DFT results

tetragonal KRh<sub>2</sub>As<sub>2</sub> (I4/mmm) by r²SCAN → volume-normalized absorption cross-section of a small spherical particle in water, averaged over λ = 700–1350 nm 8.1 μm² per μm³, volume-normalized absorption cross-section of a small spherical particle in water, averaged over λ = 400–700 nm 14.1 μm² per μm³
tetragonal V<sub>2</sub>IrB<sub>2</sub> (P4/mbm), wavelength: 633, thickness: 10 by GGA-PBEsol → volume-normalized absorption cross-section of a small spherical particle in water, averaged over λ = 700–1350 nm 4.6 μm² per μm³, average interband ε<sub>2</sub> from 800 to 2500 nm 45.8
cubic BaPdGe (P2<sub>1</sub>3) by r²SCAN → volume-normalized absorption cross-section of a small spherical particle in water, averaged over λ = 700–1350 nm 6.9 μm² per μm³, volume-normalized absorption cross-section of a small spherical particle in water, averaged over λ = 400–700 nm 18.3 μm² per μm³
monoclinic ScZr<sub>2</sub>S<sub>4</sub> (P2/m) by r²SCAN → volume-normalized absorption cross-section of a small spherical particle in water, averaged over λ = 700–1350 nm 11.0 μm² per μm³, volume-normalized absorption cross-section of a small spherical particle in water, averaged over λ = 400–700 nm 28.9 μm² per μm³
orthorhombic LiPtSb (Pnma) by r²SCAN → volume-normalized absorption cross-section of a small spherical particle in water, averaged over λ = 700–1350 nm 5.3 μm² per μm³, volume-normalized absorption cross-section of a small spherical particle in water, averaged over λ = 400–700 nm 24.9 μm² per μm³
hexagonal Pd<sub>2</sub>GaSb (P-6m2), wavelength: 633, thickness: 10 by r²SCAN → volume-normalized absorption cross-section of a small spherical particle in water, averaged over λ = 700–1350 nm 6.7 μm² per μm³, average interband ε<sub>2</sub> from 800 to 2500 nm 25.4
orthorhombic SrNiZnSi (Cmcm) by r²SCAN → volume-normalized absorption cross-section of a small spherical particle in water, averaged over λ = 700–1350 nm 6.8 μm² per μm³, volume-normalized absorption cross-section of a small spherical particle in water, averaged over λ = 400–700 nm 32.2 μm² per μm³
YRu2Ge2 (I4/mmm) by r²SCAN → volume-normalized absorption cross-section of a small spherical particle in water, averaged over λ = 700–1350 nm 8.2 μm² per μm³, volume-normalized absorption cross-section of a small spherical particle in water, averaged over λ = 400–700 nm 16.5 μm² per μm³
tetragonal Pt<sub>5</sub>CdAs (P4/mmm) by r2SCAN+rVV10 → volume-normalized absorption cross-section of a small spherical particle in water, averaged over λ = 700–1350 nm 3.3 μm² per μm³, volume-normalized absorption cross-section of a small spherical particle in water, averaged over λ = 400–700 nm 13.0 μm² per μm³
tetragonal Pd<sub>5</sub>Cd<sub>4</sub>Si (P4/mmm), wavelength: 633, thickness: 10 by GGA-PBEsol → volume-normalized absorption cross-section of a small spherical particle in water, averaged over λ = 700–1350 nm 4.5 μm² per μm³, average interband ε<sub>2</sub> from 800 to 2500 nm 38.0
rhombohedral Ba<sub>2</sub>Rh<sub>3</sub>Ir (R-3m) by r²SCAN → volume-normalized absorption cross-section of a small spherical particle in water, averaged over λ = 700–1350 nm 5.2 μm² per μm³, volume-normalized absorption cross-section of a small spherical particle in water, averaged over λ = 400–700 nm 19.1 μm² per μm³
tetragonal Lu<sub>2</sub>CdIn<sub>4</sub>Sn (I4/mmm) by r2SCAN+rVV10 → volume-normalized absorption cross-section of a small spherical particle in water, averaged over λ = 700–1350 nm 3.2 μm² per μm³, volume-normalized absorption cross-section of a small spherical particle in water, averaged over λ = 400–700 nm 12.6 μm² per μm³
orthorhombic Cu<sub>5</sub>SnSb<sub>3</sub> (Imm2) by r2SCAN+rVV10 → volume-normalized absorption cross-section of a small spherical particle in water, averaged over λ = 700–1350 nm 2.2 μm² per μm³, volume-normalized absorption cross-section of a small spherical particle in water, averaged over λ = 400–700 nm 16.3 μm² per μm³
orthorhombic NaRaNiGe (Cmcm) by r²SCAN → volume-normalized absorption cross-section of a small spherical particle in water, averaged over λ = 700–1350 nm 10.0 μm² per μm³, volume-normalized absorption cross-section of a small spherical particle in water, averaged over λ = 400–700 nm 43.0 μm² per μm³
hexagonal CaYNi<sub>2</sub>As<sub>2</sub> (P6<sub>3</sub>/mmc) by r²SCAN → volume-normalized absorption cross-section of a small spherical particle in water, averaged over λ = 700–1350 nm 9.0 μm² per μm³, volume-normalized absorption cross-section of a small spherical particle in water, averaged over λ = 400–700 nm 23.8 μm² per μm³
ScTiSi (P4/nmm), wavelength: 633, thickness: 10 by GGA-PBEsol → volume-normalized absorption cross-section of a small spherical particle in water, averaged over λ = 700–1350 nm 5.2 μm² per μm³, average interband ε<sub>2</sub> from 800 to 2500 nm 26.2
YPd2Ga3 (P6/mmm), wavelength: 633, thickness: 10 by r²SCAN → volume-normalized absorption cross-section of a small spherical particle in water, averaged over λ = 700–1350 nm 8.2 μm² per μm³, average interband ε<sub>2</sub> from 800 to 2500 nm 27.1
YMgCu4 (F-43m) by r²SCAN → volume-normalized absorption cross-section of a small spherical particle in water, averaged over λ = 700–1350 nm 3.6 μm² per μm³, volume-normalized absorption cross-section of a small spherical particle in water, averaged over λ = 400–700 nm 21.7 μm² per μm³
tetragonal CsRu<sub>2</sub>As<sub>2</sub> (I4/mmm) by r²SCAN → volume-normalized absorption cross-section of a small spherical particle in water, averaged over λ = 700–1350 nm 6.3 μm² per μm³, volume-normalized absorption cross-section of a small spherical particle in water, averaged over λ = 400–700 nm 13.6 μm² per μm³
MgCuAl (Pnma) by r2SCAN+rVV10 → volume-normalized absorption cross-section of a small spherical particle in water, averaged over λ = 700–1350 nm 2.8 μm² per μm³, volume-normalized absorption cross-section of a small spherical particle in water, averaged over λ = 400–700 nm 10.8 μm² per μm³
orthorhombic Ta<sub>2</sub>W<sub>5</sub>Ru (Fmmm), wavelength: 633, thickness: 10 by GGA-PBE → volume-normalized absorption cross-section of a small spherical particle in water, averaged over λ = 700–1350 nm 3.2 μm² per μm³, average interband ε<sub>2</sub> from 800 to 2500 nm 60.6
cubic rhodium monosilicide (Pm-3m) by r²SCAN → volume-normalized absorption cross-section of a small spherical particle in water, averaged over λ = 700–1350 nm 6.4 μm² per μm³, volume-normalized absorption cross-section of a small spherical particle in water, averaged over λ = 400–700 nm 21.4 μm² per μm³
hexagonal BaRhPdPt<sub>3</sub> (P-6m2) by r²SCAN → volume-normalized absorption cross-section of a small spherical particle in water, averaged over λ = 700–1350 nm 4.1 μm² per μm³, volume-normalized absorption cross-section of a small spherical particle in water, averaged over λ = 400–700 nm 15.6 μm² per μm³
cubic PtGa (P2<sub>1</sub>3) by r²SCAN → volume-normalized absorption cross-section of a small spherical particle in water, averaged over λ = 700–1350 nm 4.0 μm² per μm³, volume-normalized absorption cross-section of a small spherical particle in water, averaged over λ = 400–700 nm 11.0 μm² per μm³
BaPdAs2 (Cmcm) by r²SCAN → volume-normalized absorption cross-section of a small spherical particle in water, averaged over λ = 700–1350 nm 7.0 μm² per μm³, volume-normalized absorption cross-section of a small spherical particle in water, averaged over λ = 400–700 nm 24.0 μm² per μm³
tetragonal SrPt<sub>2</sub>Al<sub>2</sub> (P4/nmm) by r²SCAN → volume-normalized absorption cross-section of a small spherical particle in water, averaged over λ = 700–1350 nm 4.7 μm² per μm³, volume-normalized absorption cross-section of a small spherical particle in water, averaged over λ = 400–700 nm 30.8 μm² per μm³
monoclinic Ca<sub>2</sub>Pt<sub>2</sub>Al (C2/c), wavelength: 633, thickness: 10 by GGA-PBEsol → volume-normalized absorption cross-section of a small spherical particle in water, averaged over λ = 700–1350 nm 5.4 μm² per μm³, average interband ε<sub>2</sub> from 800 to 2500 nm 38.8
RbPt4Si4 (I4/m) by r²SCAN → volume-normalized absorption cross-section of a small spherical particle in water, averaged over λ = 700–1350 nm 3.2 μm² per μm³, volume-normalized absorption cross-section of a small spherical particle in water, averaged over λ = 400–700 nm 6.5 μm² per μm³
trigonal CuSb<sub>2</sub>Te<sub>2</sub>I (P-3m1) by r²SCAN → volume-normalized absorption cross-section of a small spherical particle in water, averaged over λ = 700–1350 nm 6.8 μm² per μm³, volume-normalized absorption cross-section of a small spherical particle in water, averaged over λ = 400–700 nm 10.1 μm² per μm³